First-principles data

Fr3(B12H12)I (R-3m); DFT (r2SCAN); m* of holes parallel to the (001) plane 1.3 m_e; c-axis hole effective mass 1.6 m_e
CaNa2O12V4 (P4/nbm); DFT (r2SCAN); m* of holes parallel to the (001) plane 13 m_e; c-axis hole effective mass 1.9 m_e
CsYMnBr6 (P312); r2SCAN+U+rVV10; m* of holes parallel to the (001) plane 6.4 m_e; c-axis hole effective mass 12 m_e
Rb2HfTeS2 (Cmcm); r2SCAN+rVV10; b-axis hole effective mass 0.48 m_e; c-axis hole effective mass 1.1 m_e; hole effective mass along the a axis 12 m_e
NpSnBr6 (C2/m); r2SCAN+rVV10; mh* along [101] 0.48 m_e; mh* along [10−1] 1.4 m_e; b-axis hole effective mass 6.2 m_e
C9H21P (P-1); r2SCAN+rVV10; hole effective mass along the a axis 1.0 m_e
InNa5O4 (Pbca); DFT (r2SCAN); c-axis hole effective mass 38 m_e; hole effective mass along the a axis 39 m_e; b-axis hole effective mass 40 m_e
BaBi2Mo4O16 (C2/c); DFT (r2SCAN); hole effective mass along the a axis 1.1 m_e; b-axis hole effective mass 3.1 m_e
BaCoF4 (I4/mcm); r2SCAN+U; m* of holes parallel to the (001) plane 8.4 m_e
Ag2BaO7Ta2 (I4/mmm); DFT (r2SCAN); m* of holes parallel to the (001) plane 2.4 m_e; c-axis hole effective mass 1.9 m_e
Ba9N12Nb2 (P-1); DFT (r2SCAN); hole mass mh at 11 degrees from [10−1] 6.9 m_e; hole mass mh at 22 degrees from [1−11] 18 m_e; effective mass of holes at 8° to the b-axis 30 m_e
KLi3Th2Se6 (C2/m); r2SCAN+rVV10; b-axis hole effective mass 1.1 m_e; c-axis hole effective mass 1.5 m_e; mh* normal to the bc plane 15 m_e